Crystal, Symmetry, System, Method, Energy relative to the unstrained cell [meV/atom], "Mean in-plane stress, positive in tension [GPa]"
CaSbO2Cl, P21/m, -2% biaxial strain in the (001) plane, r2SCAN meta-GGA, 4.475, -1.905